1. rutile germanium dioxide, at 600 K: r²SCAN frequency below which heat is carried (50%) 142 cm-1, frequency below which heat is carried (90%) 354 cm-1